We ran a dielectric-dependent hybrid+SOC on the junction between β-Ga1.75Al0.25O3 and β-In0.25Al0.75GaO3, coherently strained to (010)-oriented β-Ga1.75Al0.25O3 (remark: this method failed a lab check: barrier for holes) and found that its hole barrier from the first layer into the second is 0.0239 eV.

We ran r2SCAN+rVV10 on Fm-3m Au(100) on P-3m1 La2O2Se(01-11), fit 2 and found that its shortest distance across is 2.47 Å and its interface dipole is 1.49 eV.

We ran r2SCAN+rVV10 on AuSn(10-11) [P6$_3$/mmc] covered by BaAg$_2$(011) [Imma] and found that its shortest distance across is 2.67 Å.

We ran r2SCAN+rVV10 with HSE06 band edges on the CaS(100) [Fm-3m]/GaAs(100) [F-43m] heterojunction and found that its valence offset (film less substrate) is -1.95 eV and its conduction offset (film less substrate) is 0.139 eV.

We ran r2SCAN+rVV10 on Fm-3m ZrN(100) on R-3m BaGeF6(10-10) (remark: this method failed a lab check: work of separation) and found that its work of separation is 1.70 J/m².

When the junction between NaSbO$_3$ and PbTiO$_3$, coherently strained to (001)-oriented SrTiO$_3$ is calculated with a dielectric-dependent hybrid+SOC, the hole barrier from the first layer into the second is -1.96 eV, the calculated first layer's gap is 3.31 eV and the calculated second layer's gap is 2.41 eV.

When Ba$_2$ZrS$_4$(001) [I4/mmm] covered by ZrO$_2$(001) [P4$_2$/nmc] is calculated with r2SCAN+rVV10, the work of separation is 0.833 J/m², the shortest distance across is 2.69 Å and the interface dipole is 1.77 eV.

We ran r2SCAN+rVV10 on HfH$_2$(101) [I4/mmm] covered by Co(0001) [P6$_3$/mmc] and found that its work of separation is 3.28 J/m², its shortest distance across is 1.77 Å and its contact potential is 1.30 eV.

We ran r2SCAN+rVV10 with HSE06 band edges on the CaO(100) [Fm-3m]/SrSe(100) [Fm-3m] heterojunction, coincidence cell 2 and found that its valence offset (film less substrate) is -0.905 eV and its conduction offset (film less substrate) is 1.47 eV.

When wurtzite ZnS is calculated with DFT-r2SCAN, the work of adhesion to Ag(001) by r2SCAN is 0.37 J/m², the energy of the interface with Ag(001) by r2SCAN is 1.13 J/m² and the wetting ratio with Ag(001) by r2SCAN is 0.19.

When Sr$_3$BiN(100) [Pm-3m] covered by SrO(100) [Fm-3m] is calculated with r2SCAN+rVV10, the work of separation is 0.803 J/m², the shortest distance across is 2.49 Å and the interface dipole is -0.569 eV.

When Pnma K2SO4(010) on R3m GeTe(11-20) is calculated with r2SCAN+rVV10 with HSE06 band edges, the valence offset (film less substrate) is -4.07 eV and the conduction offset (film less substrate) is 2.81 eV.